DFT results

m-HfO₂(001) on a-SiO₂, Hf atom (bonded to 5 O at 1.92 to 2.18 Å; 3.6 Å from the defect's centre; 1.2 Å into the monoclinic HfO2 from the interface) at an O vacancy (charge +2; 3.4 Å into the monoclinic HfO2 from the interface) in a stack by PBEsol ΔSCF on HSE06 geometries (remark: atoms' shifts narrowly missed their lab check; one small model of the interface; atoms move off their sites; the defect has rebonded away from its first site; the frozen core made Hf's shifts 21% too large in test molecules) -> Hf 4f core-level shift relative to the mean binding energy inside the defect-free monoclinic HfO₂ 1.03 eV, initial-state contribution to the Hf 4f core-level shift relative to the average line inside defect-free monoclinic HfO₂ 0.89 eV, final-state relaxation contribution to the Hf 4f BE shift relative to the average for atoms inside pristine monoclinic HfO₂ 0.14 eV
HfO₂ on InGaZnO₄ (both amorphous), Hf atom (bonded to 6 O at 2.01 to 2.16 Å; 4.0 Å from the defect's centre; 4.3 Å into the amorphous HfO2 from the interface) at interstitial O (charge -2; 5.8 Å into the amorphous HfO2 from the interface) in a stack by PBEsol ΔSCF on HSE06 geometries (remark: atoms' shifts narrowly missed their lab check; one small model of the interface; includes a wider rearrangement of the stack; atoms move off their sites; the frozen core made Hf's shifts 21% too large in test molecules) -> Hf 4f BE shift vs. the same atom without the defect -0.60 eV, Hf 4f ΔBE, initial-state part (with defect minus without, same atom) -0.68 eV, final-state contribution to the Hf 4f core-level shift relative to the same atom without the defect 0.08 eV